DFT results

r2SCAN+rVV10 predicts that UGdH2I4 (P-6m2) (T = 300 K) has a median free path of the heat carriers of 38 nm, a median heat-carrier speed of 1.7 km s⁻¹ and a median lifetime of heat-carrying phonons of 21 ps.